Calculated properties

monoclinic C₇H₈Cl₂O₄ (C2, monoclinic), at 8 GPa
functional: rev-vdW-DF2
mean electron effective mass: 4.10 m_e

TiSnPt2S8 (C2/m)
functional: DFT (r2SCAN)
mean electron effective mass: 0.40 m_e

orthorhombic Cs₂ZnSi (Cmcm, orthorhombic), -2% (001) biaxial strain
functional: PBEsol+D3(BJ)
mean electron effective mass: 0.46 m_e

monoclinic RbNbCl₆ (C2/m, monoclinic)
functional: DFT (r2SCAN)
remark: doubtful
mean electron effective mass: 1.92 m_e

C2H6Cl5SeTa (Cmc21), at 1 GPa
functional: r2SCAN+D3(BJ)
remark: doubtful
mean electron effective mass: 4.10 m_e

rhombohedral ScGe₃O₆H₃ (R3m, rhombohedral)
functional: DFT-PBEsol
mean electron effective mass: 0.80 m_e

cubic Rb₃TaTe₄ (I4̄3m, cubic), +3.6% biaxial (001) strain at constant perpendicular cell length
functional: r2SCAN+rVV10
mean electron effective mass: 0.83 m_e

rhombohedral perovskite BiAlO₃, +1% (101̄0) biaxial strain
functional: hybrid DFT (HSE06)
remark: doubtful
mean electron effective mass: 0.35 m_e